First-principles data

Task: estimate the r2SCAN meta-GGA result for fluorite-type nickel disilicide.
Answer: bulk elastic modulus 160 GPa

Task: estimate the r2SCAN meta-GGA result for P substituting for C in a sheet of CoC4N2H4Cl2 (1 in 8).
Answer: lattice constant a 3.618 Å, lattice constant b 6.729 Å, thickness between the outermost atoms 4.462 Å, avg. dopant–NN distance 1.414 Å and relative change in area per atom -1.804 %

Q: What does r2SCAN meta-GGA give for a Pb-on-Al substitution (PbAl) (10-fold site) in LaMn4Al8 (C2/m, monoclinic) (1 out of 16) (remark: not the ground state)?
A: The substitution energy E_sub is 1.50 eV.

Task: estimate the optB88-vdW result for an In-on-Al substitution (InAl) in Sr2Pd4Zn3Al (P-4m2, tetragonal) (1 out of 4).
Answer: density of states within about 0.4 eV of the Fermi energy 0.417 states/eV per atom

Task: estimate the r2SCAN+SOC result for the neutral Y vacancy (VY) (site 1 of 2) in Y3MoC3 (Cmcm, orthorhombic) (periodic cell with 28 atoms).
Answer: density of states within about 0.4 eV of the Fermi energy 0.246 states/eV per atom

Task: estimate the PBEsol+SOC result for the (110) surface of FeRhPd (P4/nmm) (3.8 Å film).
Answer: workfunction 4.92 eV

Task: estimate the r2SCAN+SOC result for a (10-10)-oriented surface of Zn3S2Se (P31m, trigonal) (d_slab = 11.5 Å).
Answer: electron affinity (EA) 3.49 eV

Task: estimate the HSE06@PBE result for a two-dimensional crystal of Ga2SeS (P-3m1, trigonal) (1 monolayer).
Answer: calculated smallest direct gap 3.281 eV